When SrSc$_4$Pt$_5$ [P4/mmm] is calculated with r2SCAN meta-GGA, the incompressibility is 120 GPa.